According to r²SCAN, AlSiSe [R$\bar{3}$m, rhombohedral] has a ΔE$_{f}$ of -0.59 eV atom⁻¹.
According to r2SCAN+rVV10, AgCuZnGeTe$_{4}$ [I$\bar{4}$, tetragonal] has a ΔE$_{f}$ of -0.17 eV atom⁻¹.
At the r²SCAN level, Ag$_{2}$MgGeO$_{4}$ [I$\bar{4}$, tetragonal] shows a ΔE$_{f}$ of -1.48 eV atom⁻¹.
At the HSEsol level, layered perovskite strontium pyroniobate [Cmc2$_{1}$, orthorhombic] shows a ΔE$_{f}$ of -3.11 eV atom⁻¹.